Calculated properties

Task: estimate the r2SCAN result for Cr4CoIr3 in I4/mmm.
Answer: shortest Cr–Co distance 2.62 angstrom and shortest Cr–Ir distance 2.62 angstrom

Q: What does r2SCAN give for the Sc-Pd-Ag compound ScPd$_{8}$Ag$_{2}$ in No. 12?
A: The Pd–Pd nearest-neighbor distance is 2.76 angstrom, the shortest Sc–Pd distance is 2.77 angstrom and the shortest Pd–Ag distance is 2.80 angstrom.

Q: What does r²SCAN+rVV10 give for the francium copper thorium telluride FrCuThTe$_{3}$ in No. 63?
A: The shortest Cu–Te distance is 2.64 angstrom, the shortest Th–Te distance is 3.08 angstrom and the shortest Fr–Te distance is 3.84 angstrom.

Task: estimate the r²SCAN+rVV10 result for K2AcPaTe4 in P2/m.
Answer: shortest Pa–Te distance 3.19 angstrom, shortest Ac–Te distance 3.31 angstrom and shortest K–Te distance 3.46 angstrom

Q: What does r2SCAN give for the Sr-Pt-Au compound Sr$_{8}$Pt$_{2}$Au$_{3}$ in No. 65?
A: The shortest Sr–Pt distance is 3.19 angstrom and the shortest Sr–Au distance is 3.24 angstrom.

Q: What does r2SCAN give for K2EuNb6F18 in R-3?
A: The shortest Nb–F distance is 2.09 angstrom, the shortest Eu–F distance is 2.40 angstrom and the shortest K–F distance is 2.81 angstrom.

Task: estimate the r2SCAN result for the lithium nickel phosphide Li$_{2}$Ni$_{12}$P$_{7}$ in No. 174.
Answer: shortest Ni–P distance 2.15 angstrom and shortest Li–P distance 2.72 angstrom

Task: estimate the r²SCAN+rVV10 result for Tl$_{2}$SeS$_{2}$ in No. 36.
Answer: shortest Se–S distance 2.24 angstrom and shortest Tl–S distance 3.10 angstrom

Q: What does r²SCAN+rVV10 give for the thallium lead lanthanum bromide TlPbLaBr$_{6}$ in No. 163?
A: The shortest La–Br distance is 2.95 angstrom, the shortest Pb–Br distance is 3.02 angstrom and the shortest Tl–Br distance is 3.28 angstrom.

Q: What does r2SCAN give for CmIn in P4/mmm?
A: The Cm–In nearest-neighbor distance is 3.35 angstrom.

Q: What does r2SCAN give for the La-Ta-Sn compound LaTa$_{6}$Sn$_{6}$ in No. 191?
A: The Ta–Ta nearest-neighbor distance is 2.90 angstrom, the shortest Ta–Sn distance is 2.92 angstrom and the shortest La–Sn distance is 3.24 angstrom.

Task: estimate the r2SCAN result for the Pd-Pt-Sn compound Pd$_{2}$Pt$_{3}$Sn$_{2}$ in No. 12.
Answer: shortest Pt–Sn distance 2.68 angstrom, shortest Pd–Sn distance 2.75 angstrom and shortest Pd–Pt distance 2.78 angstrom